DFT results

hexagonal FeSc₂AlO₆ (space group P-6m2) / r2SCAN+U / theoretical density 4.12 g cm⁻³ / ΔE vs. competing phases 33 meV per atom
Cu2MnTaO6 (space group C2/m) / DFT-r2SCAN / theoretical density 7.55 g cm⁻³ / ΔE vs. competing phases 90 meV per atom / energy of cohesion 5.43 eV per atom / density of states at the Fermi level 0.19 per eV per atom
monoclinic LiMn₂Cl₆ (space group C2/c) / r2SCAN+U / theoretical density 2.89 g cm⁻³ / ΔE vs. competing phases 46 meV per atom / density of states at the Fermi level 0.06 per eV per atom
La2PtSi3 (space group Imm2) / DFT-r2SCAN / theoretical density 7.06 g cm⁻³ / ΔE vs. competing phases 56 meV per atom / energy of cohesion 5.64 eV per atom / density of states at the Fermi level 0.38 per eV per atom
tetragonal LaMnGeH (space group P4/nmm) / DFT-r2SCAN / theoretical density 6.26 g cm⁻³ / ΔE vs. competing phases -81 meV per atom / energy of cohesion 4.11 eV per atom / density of states at the Fermi level 0.02 per eV per atom
tetragonal MnNbO₄ (space group P-42₁m) / DFT-r2SCAN / theoretical density 5.26 g cm⁻³ / energy of cohesion 6.05 eV per atom; vs expt.: MnNbO4 (rutile, P42/mnm): density = 5.02 g/cm³ (293 K, pycnometry)
orthorhombic SrSnS₃ (space group Pnma) / DFT-r2SCAN / theoretical density 4.37 g cm⁻³ / ΔE vs. competing phases 4 meV per atom / energy of cohesion 4.08 eV per atom
monoclinic KBiP₂O₇ (space group P2₁/c) / DFT-r2SCAN / theoretical density 4.11 g cm⁻³ / ΔE vs. competing phases 8 meV per atom / energy of cohesion 4.95 eV per atom